First-principles data

According to LAK on r²SCAN geometries, an O atom (neighbours Ga at 1.88 Å (which has 4 O), Ga at 1.92 Å (3 O), Ga at 1.96 Å (5 O); 5.45 Å from the defect) at an O vacancy holding one H (charge 0; as H on metal; the missing O was bonded to 1 In and 2 Ga; nearest metals Ga at 1.8 Å, Ga at 2.2 Å, In at 2.4 Å, In at 3.2 Å and In at 3.7 Å) in a-InGaZnO<sub>4</sub> (cooling rate 3 K/ps) (remark: a learned potential made the glass; it may ionize in a larger cell; this form is never the stable one in HSE06) has a N<sub>s</sub>↑ − N<sub>s</sub>↓ in the atom's PAW sphere of 0.010 electrons and an on-site p spin magnetisation within the PAW radius of 0.058 electrons.
According to DFT-r2SCAN, an H atom (neighbours Zn at 1.66 Å (which has 4 O), In at 2.15 Å (5 O), In at 2.36 Å (5 O); nearest O at 2.42 and 2.47 Å) at an O vacancy with one H 2.9 Å away (charge 0; as H on metal; the missing O was bonded to 2 In, 1 Ga and 1 Zn; the metals nearest to the vacant site are Ga at 1.6 Å, In at 2.2 Å, In at 2.3 Å, Zn at 2.4 Å and Ga at 3.2 Å) in a-InGaZnO (In:Ga:Zn = 3:1:1) (remark: a learned potential made the glass; the structure isn't a minimum in HSE06; it may ionize in a larger cell; this form is never the stable one in HSE06) has a N<sub>s</sub>↑ − N<sub>s</sub>↓ in the atom's PAW sphere of 0.016 electrons.